Computed values

rVV10 run on MgY2Ag (Fm-3m), Pt-for-Ag substitution (Pt_Ag), substituted fraction x = 1/8 finished: ΔE_sub = -1.83 eV
BEEF-vdW run on C15 TiCr2, Ca-for-Cr substitution (Ca_Cr), substituted fraction x = 1/16 finished: DOS near EF (about ±0.4 eV) = 1.017 states/eV per atom
r2SCAN run on Rh2NiAl3 (P4/mmm) finished: elastic tensor component C33 = 265.4 GPa, elastic tensor component C44 = 123.8 GPa, VRH Poisson's ratio = 0.298, longitudinal wave speed cL in a polycrystal = 6.590 km s⁻¹, transverse wave speed cT in a polycrystalline solid = 3.533 km s⁻¹, Debye temperature (elastic) = 502.9 K
HLE16 run on Li3CuCl4 (R3m) finished: calculated minimum direct band gap = 4.391 eV
HSEsol run on Ti3Co2Au3(10-10) surface (P-62m), film thickness 17.6 Å finished: DOS near EF (about ±0.2 eV) = 0.524 states/eV per atom
PBEsol run on Ta8Ge5 (R-3m), Al substituting for Ge (12-fold site), 1 in 10 finished: DOS near EF (about ±0.4 eV) = 0.591 states/eV per atom
HSE06 run on CsAcSSe(11-20) surface (R3m), film thickness 4.5 Å finished: specific surface energy = 0.42 J/m²
PET-OMAD-S (machine-learned potential) run on ScHfZrAl3 (Imm2) finished: formation energy = -0.43 eV/atom
EAM (force field) run on NiAgCu2 (R3m) finished: VRH shear modulus G = 28.22 GPa, polycrystalline Young's modulus (Hill) = 78.35 GPa, elastic tensor component C11 = 159.3 GPa, elastic tensor component C12 = 92.82 GPa, elastic tensor component C13 = 86.41 GPa, elastic tensor component C33 = 208.3 GPa
HSE06 run on Gd2S3-type Sc2O3(100) surface, film thickness 5.6 Å finished: electron affinity χ = 2.54 eV
HSE06 run on TiGa2(001) surface (I41/amd), film thickness 18.1 Å finished: work function φ = 4.06 eV
r2SCAN run on SnZnHg2S4 (P-42m) finished: direction-averaged hole mass mh (harmonic mean) = 0.654 m_e
HSE06 run on Mo5Cr3N8 (Pmm2), neutral missing Mo atom (v_Mo) (site 3 of 4), 32-atom supercell, elemental reference states (remark: doubtful: it includes the strain energy of another functional's geometry) finished: ΔEf = 1.69 eV
HSE12s run on Ti8V4Pd3Au (Cm) (remark: doubtful: it includes the strain energy of another functional's geometry) finished: alloy formation enthalpy from the Ama2 parent compounds Ti2VAu and Ti2VPd = -2.188 meV/atom
HSE06 run on Ta7Mo (Pmmm), W-for-Ta substitution (W_Ta) (site 4 of 5), substituted fraction x = 1/28 finished: ΔE_sub = -0.04 eV
rVV10 run on InGaSeTe (P3m1), neutral O interstitial, 36-atom cell finished: calculated occupied-unoccupied gap = 0.024 eV
PBEsol run on BaSr2CaSe4 (P2/m), neutral Ca-on-Sr antisite (Ca_Sr) (site 1 of 2), 32-atom supercell, elemental reference states finished: ΔEf = 0.30 eV
r2SCAN+SOC run on TaMoAs2 (P-3m1), (10-10) surface, 8.6 Å film finished: DOS near EF (about ±0.2 eV) = 0.738 states/eV per atom
WC run on CdAl4Sb4S(11-20) surface (R3m), film thickness 6.5 Å (remark: doubtful: it includes the strain energy of another functional's geometry) finished: specific surface energy = 0.62 J/m²
r2SCAN run on Si4Ge3Sn (C2), C substituting for Sn, 1 in 6 finished: cell parameter a = 7.914 angstrom, lattice parameter b = 11.19 angstrom, c = 3.951 angstrom, doped-site bond distance d_avg, averaged over the 4 nearest neighbours = 2.017 angstrom, per-atom volume change ΔV/V0 = -3.916 %
HISS run on FeCo4Ni4 (I4/mmm) finished: DOS near EF (about ±0.2 eV) = 0.286 states/eV per atom, spin polarization ratio near the Fermi energy = -36.50 %, maximum atom-resolved spin moment = 3.357 μB
LDA run on CaGa4O7 (C2/c), S substituting for O (site 1 of 4), 1 in 14 finished: calculated widest gap in the density of states around EF = 1.668 eV, calculated occupied-unoccupied gap = 1.668 eV
r2SCAN run on ZrTi7Au2Ag2 (I4mm) finished: ρ = 8.155 g/cm^3, nearest-neighbor distance averaged over all atoms = 2.837 angstrom, cell parameter a = 4.277 angstrom, c = 23.06 angstrom, average distance between Zr and its 12 nearest neighbours = 2.971 angstrom, average distance between Ti and its 12 nearest neighbours = 2.914 angstrom
rev-vdW-DF2 run on La3IrPt2 (C2/m), Pd substituting for Pt (site 2 of 2), 1 in 12 (remark: doubtful: it includes the strain energy of another functional's geometry) finished: ΔE_sub = 0.61 eV
HSE06 run on BeCdHgS3 (P3m1), (11-20) surface, 5.8 Å film finished: specific surface energy = 0.19 J/m²
PBEsol run on KV5S8 (C2/m), neutral missing vanadium atom (Va_V) (site 1 of 3), 28-atom simulation cell finished: DOS near EF (about ±0.4 eV) = 0.593 states/eV per atom, net μ_spin per cell = 0.000 μB, maximum atom-resolved spin moment = 0.000 μB, spin polarization ratio near the Fermi energy = 0.22 %
MACE-MPA-0 (machine-learned potential) run on Sr5Si4 (C2/m) finished: V/N = 29.4 Å³ per atom
PBEsol run on YPtAg2 (I4/mmm), In-for-Ag substitution (In_Ag), substituted fraction x = 1/18 finished: ΔE_sub = 0.12 eV
r2SCAN run on W2MoVTe8 (Pmm2), Ga-for-W substitution (Ga_W) (site 1 of 2), substituted fraction x = 1/4 finished: DOS near EF (about ±0.4 eV) = 0.252 states/eV per atom, spin polarization ratio near the Fermi energy = -0.55 %, net μ_spin per cell = 2.64 μB, maximum atom-resolved spin moment = 1.571 μB
r2SCAN+SOC run on L12 TiIr3, Ta-for-Ti substitution (Ta_Ti), substituted fraction x = 1/8 (remark: doubtful: it includes the strain energy of another functional's geometry) finished: ΔE_sub = 0.08 eV
SevenNet-l3i5 (machine-learned potential) run on TaW2B4 (Immm) finished: V/N = 9.9 Å³ per atom
HSE06 run on ThP2S6 (P42/m) finished: calculated minimum direct band gap = 3.639 eV